First-principles data

rSCAN predicts that NbMoCo4 in F-43m has a N(E) within ~0.2 eV of EF of 1.694 states/eV per atom.
DFT (LDA) gives ordered Si0.5Sn0.5 in Pm-3m (remark: doubtful) a N(E) within ~0.2 eV of EF of 0.527 states/eV per atom.